Simulation summary

We ran transition-state theory on rev-vdW-DF2//r²SCAN+rVV10 on tetrakis(dimethylamido)hafnium adsorbed on a full inhibitor layer of trichloro(propyl)silane (bound by Si(nPr)Cl3 + H* → SiC3H7Cl2* + HCl; 2.6 per nm²) on NH₂/NH-terminated amorphous Si₃N₄ (4.3 NH₂/nm², 4.3 NH/nm²) (1.16 nm² slab cell, gas phase at 10 Pa) (remark: not checked against measurements; one patch of a glass that a learned potential made; the slab has a lower form; with estimated vibrations) and found that its log10 of the equilibrium fractional coverage by the intact molecule, ignoring reactions (250 °C) is -9.5.